Simulation summary

Calculations on the In_Ga–Mg_Ga center in monoclinic Ga₂O₃ (charge +1, spin 1, on the Ga site with 6 O at a mean 2.00 Å and the Ga site with 6 O at a mean 2.00 Å, about C1 symmetry, nucleus: Mg with 6 O at 1.96 to 2.15 Å, part of the defect, 2.15 Å from the atom with the most spin) with HSE06 (remark: the isotropic part lacks core polarization) yield a principal ²⁵Mg hyperfine value (smallest in size) of 1.78 MHz, a principal ²⁵Mg hyperfine value (middle in size) of 1.97 MHz and a principal ²⁵Mg hyperfine value (largest in size) of 2.29 MHz.

Calculations on Li on Mg's site in MgO in Fm-3m (charge 0, spin 1/2, about C4v symmetry, nucleus: Mg with 6 O at 2.01 to 2.21 Å, 2.21 Å from the atom with the most spin) with HSE06 (remark: HSE06, which gave the structure, may spread the hole too far; the isotropic part lacks core polarization) yield a principal ²⁵Mg hyperfine value (smallest in size) of 4.97 MHz, a principal ²⁵Mg hyperfine value (middle in size) of 6.90 MHz and a principal ²⁵Mg hyperfine value (largest in size) of 6.90 MHz.